## coincidence interface of Rh(111) with O-terminated α-quartz SiO2(0001), 13:4 surface unit cells, twist angle 13.9°, in-plane strain in SiO₂ of -1.5% and -1.5%
DFT-r2SCAN results
remark: an idealized interface; the clean interface may be only metastable
lowest formation energy of an interfacial Rh vacancy (against bulk Rh): 0.14 eV
lowest formation energy of an interfacial Rh interstitial (against bulk Rh): 0.8 eV